Task: estimate the binary-encounter-Bethe (BEB) theory on Hartree-Fock orbitals with an ωB97M-V threshold result for gaseous SiH3(tBu) (name: (tert-butyl)silane) (remark: not checked against measurements).
Answer: peak total electron-impact ionisation cross-section 14.8 Å² and E(σ_max) for electron-impact ionization 72 eV

Q: What does binary-encounter-Bethe (BEB) theory on Hartree-Fock orbitals with an ωB97M-V threshold give for gaseous Si(CH2Ph)F3 (name: (benzyl)trifluorosilane) (remark: not checked against measurements)?
A: The peak total electron-impact ionisation cross-section is 18.8 Å² and the E(σ_max) for electron-impact ionization is 86 eV.